formula  case  functional  remark  height of the 0/-1 charge-state transition level above the valence band maximum of monoclinic HfO2 [eV]  height of the -1/-2 charge-state transition level above the valence band maximum of monoclinic HfO2 [eV]
O_i near the m-HfO2(001)/a-SiO2 interface  2.2 Å into the monoclinic HfO2 from interface 1, bonded to 2 Hf + 1 O at charge +2, bonded to 2 Hf + 1 Si at charge -2  TASK  one site in one model; a metastable level in HSE06; the defect moves or rebonds away from this site; not converged with the cell's size; its depth differs with its charge; the same calculation in HSE06 missed its lab check  0.87  1.03